DFT results

Task: estimate the r2SCAN+rVV10 result for an interstitial Si atom (Si<sub>i</sub>) in wurtzite cadmium(II) telluride (space group #186) (remark: with the framework broken).
Answer: Si binding energy (one added atom) -2.90 eV